DFT results

Calculations on an O atom (bonded to 1 In and 3 Zn; 3.32 Å from the defect) at interstitial H (charge -1; as H on metal; nearest metals In at 1.8 Å, Zn at 2.3 Å, Zn at 2.7 Å, Zn at 2.9 Å and Zn at 3.0 Å) in amorphous ternary oxide containing indium and zinc in a mole ratio of 1 to 1 with DFT-r2SCAN (remark: not checked against measurements; a learned potential made the glass; usually not the lowest form at this charge; includes a lasting rearrangement of the glass; without the cell's charged background, about 0.2 eV higher per unit of positive charge; with the core hole its sign may differ) yield an initial-state O 1s core-level binding energy shift relative to the O average in the defect-free film of 0.10 eV and a ΔEB(O 1s, initial state) with respect to the same site in the defect-free cell of 0.03 eV. Calculations on a ferromagnetic Co(0001) slab with one In-for-Co substitution 4.0 Å below the surface with BEEF-vdW on rescaled rev-vdW-DF2 geometries (remark: the same calculation in rev-vdW-DF2 missed its lab check on pure metals) yield an energy to replace one cobalt atom with indium, referred to gaseous InH3 less 3/2 H2 and to ferromagnetic solid cobalt of -0.79 eV. Calculations on anatase TiO2 with 4 F for O and 1 Ti vacancy in 8 formula units (lowest arrangement found, stress-free, space group P2) with r2SCAN+rVV10 (remark: not checked against measurements) yield a shortest unit-cell edge of 3.809 Å, an intermediate lattice parameter of 3.809 Å, a largest unit cell length of 9.335 Å, a volume per f.u. of 33.86 Å³ and a largest deviation of an atom from its ideal position of 0.27 Å. With LAK on r2SCAN geometries, we obtain for an O atom (bonded to 1 In, 2 Ga and 1 Zn; 2.52 Å from the defect) at an O vacancy holding one H (charge +1; as H on metal; the missing O was bonded to 1 In, 1 Ga and 2 Zn; nearest metals Zn at 1.7 Å, Zn at 1.8 Å, Ga at 2.1 Å, In at 3.0 Å and Zn at 3.2 Å) in amorphous InGaZnO4 cooled from the melt at 3 K/ps (remark: such values missed their lab check; a learned potential made the glass; includes a lasting rearrangement of the glass) a ¹⁷O quadrupolar coupling constant C_Q of -2.66 MHz. Calculations on thermal ALD of NbSi2 on Si-terminated NbSi2(10-12) from NbCp(CO)4, then Si2H6 (doses: 10 Pa for 2 s then 100 Pa for 10 s, with 5 s purges) with a mean-field microkinetic model on optB88-vdW//rev-vdW-DF2 (worse than guessing on published processes) (remark: this model missed its lab check; the model has no sink for the precursor's carbon, so any that stays limits growth; saturation is unsure, as dense layers rebuild the surface; no growth of NbSi2, with solid SiC favoured; that may be false, as this functional puts deposition too far uphill) yield a net Nb GPC at 400 °C of 0.00 atoms/nm² and a net Si GPC at 400 °C of 0.00 atoms/nm². With rev-vdW-DF2 with spin-orbit coupling, we obtain for a 4-layer stack of BN in Ab Ca Bc Cb stacking (sites lettered from the bottom, anions in capitals) (remark: not checked against measurements) a valence band edge Ev relative to the upper vacuum level (at fractional position 0.95 along the line from Γ to K) of -6.040 eV, a layer-resolved VBM weight (layer 1, numbered bottom to top) of 0.00 %, a layer-resolved VBM weight (layer 2, numbered bottom to top) of 1 %, a layer-resolved VBM weight (layer 3, numbered bottom to top) of 37 %, a layer-resolved VBM weight (layer 4, numbered bottom to top) of 63 % and a M-valley conduction band edge Ec relative to the vacuum level on the upper side of -1.863 eV. Calculations on the decomposition of adsorbed SiHOC(CF3)(CHC(CF3)(O)) to adsorbed hfac and SiH on Cu(111) (hfac: hexafluoroacetylacetonate) with r2SCAN+rVV10//rev-vdW-DF2 (remark: not checked against measurements) yield a reaction energy with each species adsorbed separately of 0.50 eV. With optB88-vdW//r2SCAN+rVV10, we obtain for the reaction HfCl4 → HfCl4* (between the inhibitors) at a full inhibitor layer of butanal (bound by butanal → C4H7O* + ½ H2; 3.8 per nm²) on clean Ru(0001) surface (1.57 nm² of surface per supercell) (remark: not checked against measurements; the inhibitors move aside, over an unknown barrier) a ΔE_rxn (separated reactants → adsorbed products) of -2.59 eV. Calculations on a Cl atom (bonded to Al of the surface; one of 2 alike) of reacted SiCl4 (split into Cl2Si (on O) and 2 × Cl (on Al)) on clean amorphous Al2O3 surface (coverage = 0.90/nm2) with r2SCAN+rVV10 (remark: one small patch, and a learned potential made the glass; other products may be lower) yield a r(Cl_ads–Al_surf) of 2.20 Å and a vertical distance above the highest heavy atom of the adsorbate-free surface of 0.5 Å. With DFT-HSE06, we obtain for Ni_i in w-aluminum nitride (at the lowest point of the migration energy curve) (remark: the supercell may bias an open shell's anisotropy; not checked against measurements) a lowest principal value of the force dipole tensor at defect charge q = +2, Fermi level at the top of the valence band (positive when it dilates the crystal) of 6.0 eV, a second-largest principal value of the elastic dipole tensor Pij at q = +2 with the Fermi level at the valence band edge (positive sign for expansion) of 6.0 eV and a largest principal value of the elastic dipole tensor in charge state +2 with the Fermi level at the VBM (positive for lattice expansion) of 17.6 eV. Calculations on the reaction Hf(NMe2)4 → HfC8H24N4(H)* (in which the surface's O-H bond parts, with what it took from the surface in brackets; Hf(NMe2)4 = tetrakis(dimethylamido)hafnium) at a full inhibitor layer of butanethiol (bound by BuSH + OH* → C4H9S* + H2O; 3.3 per nm²), less one molecule per cell, on a-HfO2 with an OH site density of 6.7 sites/nm² (at a gas pressure of 10 Pa, in a 1.19 nm² simulation cell) with transition-state theory on HSE06-D3(BJ)//r2SCAN+rVV10 (remark: not checked against measurements; from a constrained structure, not a true saddle; one patch of a glass that a learned potential made; the product can fall back, so it assumes a further step that takes 1 s; with estimated vibrations) yield a log₁₀ of the net reaction rate per surface site (s⁻¹) at 150 °C, side reactions ignored of 1.3, a log₁₀ of the net reaction rate per surface site (s⁻¹) at 250 °C, side reactions ignored of -3.0 and a log₁₀ of the net reaction rate per surface site (s⁻¹) at 350 °C, side reactions ignored of -5.8. Calculations on the gas-phase reaction Ir(thd)(CO)2 → Ir(thd)(CO) + CO (thd: 2,2,6,6-tetramethyl-3,5-heptanedionato) with a collision-limit estimate on ωB97M(2)//PBE0-D3(BJ) (remark: not checked against measurements) yield a log10 k∞ (s⁻¹), upper bound, 200 °C of -13.7, a log10 k∞ (s⁻¹), upper bound, 300 °C of -8.1 and a log10 k∞ (s⁻¹), upper bound, 400 °C of -4.1. Calculations on diffusion of interstitial N in orthorhombic titanium monosilicide (Pnma) with r2SCAN+rVV10 on rescaled r2SCAN geometries (remark: not checked against measurements) yield a classical energy barrier to three-dimensional migration (no ZPE) of 1.53 eV and an energy barrier to diffusion in 3D with zero-point vibrational energy from r2SCAN of 1.52 eV. Calculations on the dissociative (e,2e) ionization of gas-phase CoF(OH) to OH⁺ and neutral CoF with ωB97M-V//ωB97X-D3(BJ) (remark: not checked against measurements; a ground state's spin is unsure; spin-contaminated) yield a reaction threshold energy from thermochemistry at 0 K of 17.19 eV. Calculations on gaseous ClF5 (name: chlorine pentafluoride) with B2GP-PLYP-D3(BJ)//ωB97X-D3(BJ) (remark: not checked against measurements) yield a vertical ionization potential of 13.48 eV, an ionization energy (adiabatic) of 12.74 eV, an EA (vertical) of 1.29 eV, an adiabatic electron affinity (EA_a) of 4.10 eV and an E(neutral) − E(anion) at the anion's equilibrium geometry of 6.56 eV. With DD-PBE0 + transition-state theory with r2SCAN prefactors, we obtain for H interstitial in amorphous Ga-Zn-O (Ga:Zn = 1:5) (mean value over the sites) (remark: a learned potential made the glass; not checked against measurements) a log10(k/s⁻¹) of the lowest-barrier metal-to-metal H hop at 100 °C, q = -1 of 2.1, a log10(k/s⁻¹) of the lowest-barrier metal-to-metal H hop at 250 °C, q = -1 of 5.2 and a log10(k/s⁻¹) of the lowest-barrier metal-to-metal H hop at 400 °C, q = -1 of 7.0. Calculations on Ti on Si's site next to interstitial H in β-Si3N4 (P63/m) (charge +1, C1 symmetry, local vibrational mode: the 3rd highest of 4, a bend or wag of H across its bond to N) with DFT-r2SCAN yield a fraction of the mode's kinetic energy localized on the defect's H atom of 0.89, a fraction of the mode's kinetic energy on one N atom 1.07 Å from the defect H atom of 0.06 and a tilt of the defect H atom's oscillation direction away from the c-axis of 85 degrees. With optB88-vdW//r2SCAN+rVV10, we obtain for the reaction Ru(tmm)(CO)3 → Ru(CO)3* + tmm* (Ru(tmm)(CO)3 = tricarbonyl(trimethylenemethane)ruthenium) on amorphous RuO2 film on Ru(0001) bearing 3.8 OH/nm² (model of the native oxide on Ru) (1.57 nm² of surface per supercell) (remark: r2SCAN+rVV10 missed its lab check on barriers; its electronic state is in doubt; one patch of a glass that a learned potential made) a transition-state energy relative to the separated reactants of 0.83 eV. With rev-vdW-DF2, we obtain for the reaction H2* + F* → HF* + H* on Si-terminated Mo3Si(110) (remark: this method missed its lab check; the top lies below the separated reactants or products) an ETS − EIS, with the reactants adsorbed separately as the initial state of 1.18 eV. Calculations on the coincidence interface of Cu(111) with Ta-terminated WC-type TaN(0001) (4:3 surface unit cells, twist angle 30°, in-plane strain in TaN of -0.6% and -0.6%) with DFT-PBEsol (remark: the same calculation in r2SCAN missed its lab check; an idealized interface) yield a W_adh of 4.03 J m-2. Calculations on a C atom (in C4H8O; bonded to 3 H and C) of reacted butanal (turned into C4H9O2 (with OH from the slab, on Ti)) on (111) face of TiN with a full O adlayer, one-third H-capped, occupying the positions of the missing next N layer (coverage = 1.08/nm2) with r2SCAN on r2SCAN+rVV10 geometries (remark: an idealized termination; other products may be lower; the hole is probably overscreened in this small cell) yield a final-state Bader charge of C, including the core-hole charge of -1.13 e and a ΔN_Bader of the adsorbate (core-hole state minus ground state, overestimates charge transfer) of 0.39. Calculations on a Ga atom (bonded to 4 O at 1.82 to 1.88 Å) (the higher in coupling of 2 such) in amorphous oxide with a metal composition of In:Ga:Zn = 2:2:1 (quenched structure 8, no defects) with DFT-r2SCAN (remark: such values missed their lab check; a learned potential made the glass) yield a ⁷¹Ga quadrupole coupling constant (C_Q) of 18.3 MHz and an EFG asymmetry parameter η of 0.52. Calculations on the fcc Ir(111) / 4 atomic planes of bcc Mo(110) / fcc Ir(111) junction (listed from the bottom up, matched at 15:14:15 surface cells, strained by up to 1.4%, each crystal's close-packed rows turned from the last one's by 11° then 11°, the two leads aligned) with DFT-r2SCAN (remark: an idealized interface) yield a Bader charge transfer per unit area, bottom Ir (positive when this Ir donates electrons) of -4.9 e/nm², a Bader charge per area on the Mo (positive = electron loss) of 9.8 e/nm² and an areal Bader charge density of the top Ir of -4.9 e/nm². With DFT-r2SCAN, we obtain for O vacancy decorated with 2 H atoms near the amorphous HfO2/amorphous InGaZnO4 interface (2.4 Å into the a-InGaZnO4 from interface 1) (remark: one site in one model; one charge is only metastable; the glass itself may hold the carrier; the passivant doesn't stay bonded at the defect; includes a wider rearrangement of the stack; the same calculation in HSE06 missed its lab check) a (+4/+2) charge transition level above the VBM of amorphous InGaZnO4 of 2.13 eV. Calculations on the aqueous cleavage of the As-O bond of As(OH)2-OAs(OH)2 (a cluster model of the native oxide of a III-V compound of As) by water (associative pathway in pure water, 3 extra explicit H2O) with ωB97M-V/SMD//B3LYP-D4 (remark: this method missed its lab check; in ωB97M-V/SMD it lies below a neighboring minimum, so is no barrier from that side) yield a ΔG‡(TS1) vs. separated reactants (As–O formation, 25 °C) of 81.1 kJ/mol. With one-shot HSE06 on r2SCAN+rVV10 orbitals and geometries, we obtain for a free-standing (001) film of 4 cation layers cut from anatase (I41/amd) TiO2 (bare) (remark: not checked against measurements; one-shot gaps come out too wide in this compound; the k-mesh can miss a band edge) a mean electron affinity χ of the two faces, referenced to the bulk conduction band minimum of 3.88 eV. With ωB97X-D3(BJ), we obtain for gaseous Ru(allyl) (name: (allyl)ruthenium) a ZPE of 1.905 eV. Calculations on B on Ga's site in wurtzite GaN (P63mc) (charge +1, spin 1/2, about C3v symmetry, nucleus: B with 3 N at 1.53 Å, part of the defect, 2.75 Å from the atom with the most spin) with r2SCAN on HSE06 geometries yield a ¹¹B nuclear quadrupole coupling eQV_zz/h of 3.64 MHz and a site spin magnetisation (Voronoi-cell integration) of -0.004 electrons. Calculations on an isolated pair of neutral Al and Zn atoms (lowest electronic state found, classical scattering by the repulsive part of the potential, Al striking Zn at rest, by laboratory energy) with scalar-relativistic r2SCAN (remark: not checked against measurements) yield a −(1/N)(dE/dx)_n at E = 141 eV of 171 eV Å², a −(1/N)(dE/dx)_n at E = 424 eV of 307 eV Å², a −(1/N)(dE/dx)_n at E = 1413 eV of 504 eV Å² and a −(1/N)(dE/dx)_n at E = 4238 eV of 697 eV Å². With harmonic transition-state theory on optB88-vdW//rev-vdW-DF2, we obtain for Al(CH3)2F* dissociation to Al(CH3)2* + F* at the (211) surface of rhodium (remark: the same calculation in rev-vdW-DF2 missed its lab check on barriers; the barrier may be far too high, as the path may not begin at the reactant's lowest pose) a log10(kf/s⁻¹) at 200 °C of -0.3, a log10(kf/s⁻¹) at 300 °C of 2.0, a log10(kf/s⁻¹) at 400 °C of 3.7, a log10 of the site-normalized backward rate constant in s⁻¹ at unit coverages, 300 °C of 9.8 and a log10 of the reactive sticking coefficient at 300 °C of 0.0. With DFT-r2SCAN, we obtain for Vac_Rh in orthorhombic Rh2Si (Pnma) (crystallographic site, multiplicity 4, oriented site-symmetry symbol .m., lowest-energy form of this kind found) a ΔV_rel, 96-site supercell of -3.3 Å³. With r2SCAN with HSE06 band edges, we obtain for K_Si in silicon-I (dopant-favourable growth limit, (Δμ_K, Δμ_Si) = (-0.28, 0) eV with respect to the elements) (remark: not converged with the cell's size; not checked against measurements) a defect formation energy at the valence band maximum (q = +1) of 4.43 eV, a defect formation energy at the valence band maximum (q = 0) of 5.00 eV, a defect formation energy at the valence band maximum (q = -1) of 5.96 eV, a defect formation energy at the valence band maximum (q = -2) of 7.47 eV, a defect formation energy at the valence band maximum (q = -3) of 9.19 eV and a formation energy with the Fermi level at midgap of 5.00 eV.